DFT results

At the r2SCAN level, near-interface H interstitial in the o-HfO2(100)/a-SiO2 stack (1.8 Å into the amorphous SiO2 from interface 1, bonded to 1 O at charge +1, bonded to 1 Si at charge -1, Fermi level at the VBM of orthorhombic HfO2, against H2 molecules) (remark: one site in one model; the H stays a proton, with its electrons on the stack's own atoms; not checked against measurements) shows an E_form(q = 0) of 1.77 eV.

At the r2SCAN+rVV10 level, the reaction 1/2 O2(g) → O(surface) on initially adsorbate-free p(2×2) buckled-dimer Si0.5Ge0.5(100), bearing 6.5 adsorbed O atoms per nm² (1.23 nm² cell) (remark: this method missed its lab check on metals; a rebuilt layer, which a real surface needn't reach; one random arrangement of the alloy) shows an integral reaction energy at this coverage, averaged from zero coverage of -4.18 eV and a ΔEr averaged over the coverage interval starting at 3.3 nm⁻² and ending at this coverage of -4.36 eV.

According to rev-vdW-DF2, O2 adsorbed on Rh(211) precovered with 2.8 CH2CHCH2 per nm² (1.07 nm² cell) has an adsorbate net charge from Bader charge analysis of -0.73 e, a ΔΦ_ads of 0.35 eV and an ω_max of the adsorbate (harmonic) of 772 cm-1.

According to r2SCAN+rVV10, the band of the bend of CH bonded to two C and Ir (the 4th highest in wavenumber of 8 such; one mode per cell) at the reacting site after the step O-H* + Ir(EtCp)(cod) → O-Ir(cod)* + EtCpH (cod = 1,5-cyclooctadiene) on α-cristobalite SiO2(101) with 4.9 single silanols per nm² (1.6 nm² cell) (remark: the product may have lower forms) has a portion of the band attributable to the stated motion of 54 %.

At the r2SCAN+rVV10//rev-vdW-DF2 level, Ni(N,N,N',N'-tetramethylethylenediamine)Cl2* + Al(CH3)3* → Ni(N,N,N',N'-tetramethylethylenediamine)Cl* + Al(CH3)3Cl* on Al-terminated NiAl(100) (tmeda: tetramethylethylenediamine) (remark: this method puts whole depositions too far uphill; a bond is so stretched that an adsorbate may be little more than its pieces) shows a reaction energy E_rxn, non-interacting separate adsorbates of -0.06 eV.

According to r2SCAN, the Mo (bcc) grain boundary (Σ3, twist, (110) plane) with Rh solute (one solute atom per 0.84 nm²) (remark: not checked against measurements) has a free-surface segregation energy, ΔE_seg^FS, relative to substitutional solute in bulk Mo, for the lowest-energy site on either fracture surface (negative = segregation favored) of -0.94 eV.

According to r2SCAN+rVV10, vacancy-compensated layered hexagonal AlN (buckling fixed at zero, 18.8 cation% Be, 6.25% of N sites vacant) (stress-free, one quasi-random Al39Be9N45 cell) has an average Bader charge per Al atom of 2.52 e, an average Bader charge per Be atom of 1.73 e and an average Bader charge per N atom of -2.53 e.

At the rev-vdW-DF2//r2SCAN+rVV10 level, the reaction TiCl4 → TiCl3* + Cl* (dissociative adsorption) on clean monoclinic WO3(001) (1.08 nm² cell) (remark: not checked against measurements) shows an adsorption energy of the reactant before it reacts (negative values mean binding) of -0.83 eV, an energy of the product relative to the separated reactants of -0.53 eV and an energy of the product at the best site found, relative to the separated reactants of -0.51 eV.

According to HSE06-D3(BJ)//r2SCAN+rVV10, the etch step F2(g) → F (on a further Si and a further Si) + F (on the site's neighbour Si), with the surface's Si-Si parted (the first reaction of F2 near the Si-Si back bond of (*Si)2(*SiH)SiH; biaxially strained by -2%) on Si(100)-(2×1):H with one H per dimer atom (1.14 nm² cell) (remark: its k-points omit Γ, so the gap may be too wide) has a calculated electronic gap of the starting thin slab model, counting surface states of 2.11 eV, a highest occupied level of the slab relative to the vacuum level before reaction of -5.29 eV, a LUMO level of the slab before the etch step (E_vac = 0) of -3.18 eV and a calculated E_gap (thin slab, incl. surface states, products adsorbed) of 1.64 eV.

According to r2SCAN+rVV10, a silicon dangling bond back-bonded to three oxygen atoms near the interface of SiO2 with Si(001) (3.1 Å into the amorphous SiO2 from interface 1, total charge 0, reaction: Si-F + H2O → Si-OH + HF) (remark: one path at one site in one model; not checked against measurements) has a forward activation energy of 1.45 eV, a back-reaction barrier, Eb,rev of 1.03 eV and an energy of reaction (final minus initial state) of 0.42 eV.

According to non-spin-polarized r2SCAN+rVV10//rev-vdW-DF2 in VASP, the reaction acac* → CH3C(CH)O* + CH3CO* on RuAl(110) (acac: acetylacetonate) (remark: the same calculation in rev-vdW-DF2 missed its lab check; these minima needn't be the lowest) has a forward barrier height from the neighboring reactant-side minimum to the saddle point of 0.439 eV and an ETS − E(local minimum just after the TS) of 1.160 eV.

According to RPBE//rev-vdW-DF2, the reaction SiH3CH3* → SiH2CH3* + H* on Si-terminated C54-TiSi2(111) precovered with 1.7 C6H6 per nm² (1.82 nm² cell) (remark: not checked against measurements; an adsorbed state may be short-lived) has a reaction energy E_rxn, non-interacting separate adsorbates of -0.40 eV.